| Compound | Symmetry | Method | Result |
|---|---|---|---|
| PdAu2Bi2Sb2 | C2/m | r²SCAN+rVV10 | nearest neighbours (Au–Sb) 2.74 Å; nearest neighbours (Pd–Sb) 2.74 Å; nearest neighbours (Pd–Bi) 2.83 Å |
| C8H7Cl2NO | P21/c | r²SCAN+rVV10 | nearest neighbours (H–N) 1.02 Å; nearest neighbours (C–H) 1.08 Å; nearest neighbours (C–O) 1.23 Å; nearest neighbours (C–C) 1.38 Å; nearest neighbours (C–Cl) 1.73 Å |
| Fr₂OsCl₆ | #225 | r²SCAN+rVV10 | nearest neighbours (Os–Cl) 2.35 Å; nearest neighbours (Fr–Cl) 3.64 Å |
| Tl2Cu2I5 | C2/m | r²SCAN+rVV10 | nearest neighbours (Cu–I) 2.54 Å; nearest neighbours (Tl–I) 3.30 Å |
| BaGaAs₂ | #15 | r²SCAN+rVV10 | nearest neighbours (Ga–As) 2.42 Å; nearest neighbours (Ba–As) 3.04 Å |
| Sr₅PbBr₁₂ | #12 | r²SCAN+rVV10 | nearest neighbours (Pb–Br) 3.04 Å; nearest neighbours (Sr–Br) 3.05 Å |
| Rb₄Zr₆CCl₁₈ | #12 | r²SCAN+rVV10 | nearest neighbours (Zr–C) 2.29 Å; nearest neighbours (Zr–Cl) 2.52 Å; nearest neighbours (Rb–Cl) 3.12 Å |
| Cu₂MgSe₂ | #4 | r2SCAN | nearest neighbours (Cu–Se) 2.36 Å; nearest neighbours (Mg–Se) 2.55 Å |
| Sr₃SnBr₈ | #21 | r²SCAN+rVV10 | nearest neighbours (Sn–Br) 2.98 Å; nearest neighbours (Sr–Br) 3.02 Å |
| YbReN₃ | #15 | r2SCAN | nearest neighbours (Re–N) 1.75 Å; nearest neighbours (Yb–N) 2.27 Å |
| Ti3Zn5 | I4/mmm | r2SCAN | nearest neighbours (Ti–Zn) 2.68 Å; nearest neighbours (Zn–Zn) 2.68 Å |
| BaRhSnGe | P4/nmm | r2SCAN | nearest neighbours (Rh–Ge) 2.45 Å; nearest neighbours (Sn–Sn) 2.98 Å; nearest neighbours (Ba–Ge) 3.44 Å |
| La3Ga2AlO9 | P-3m1 | r2SCAN | nearest neighbours (Al–O) 1.88 Å; nearest neighbours (Ga–O) 1.94 Å; nearest neighbours (La–O) 2.72 Å |
| NiPtCuAl | #216 | r2SCAN | nearest neighbours (Ni–Al) 2.54 Å; nearest neighbours (Ni–Cu) 2.54 Å; nearest neighbours (Pt–Cu) 2.54 Å |
| KCa2AcSe4 | P2/m | r²SCAN+rVV10 | nearest neighbours (Ca–Se) 2.95 Å; nearest neighbours (Ac–Se) 3.09 Å; nearest neighbours (K–Se) 3.15 Å |
| TiRuPtCu | #47 | r2SCAN | nearest neighbours (Pt–Cu) 2.61 Å; nearest neighbours (Ti–Ru) 2.61 Å |